* HfZrO$_{4}$ [Pc], hydrogen-aluminum pair (H$_{i}$–Al$_{Zr}$), polar orthorhombic phase, Hf and Zr in alternate (001) planes, charge -2, C1 symmetry, local vibrational mode: the 3rd highest of 3: PBEsol at r2SCAN's lattice harmonic wavenumber (96-site cell, one k-point) 1062 cm-1
* Mo(110)-(2×1) with 0.5 ML of O in threefold hollow sites, N atom (bonded to 2 C and Hf; one of 2 alike) of intact adsorbed Hf(NMe2)4, adsorbed at an areal density of 0.89/nm²: r2SCAN on r2SCAN+rVV10 geometries (remark: partly dissociated, with a bond stretched by over 18%; at best metastable, as a reacted form is lower) Bader charge of N (ground state) -1.30 e, range of the initial-state N 1s shifts over the like atoms (highest less lowest) 0.07 eV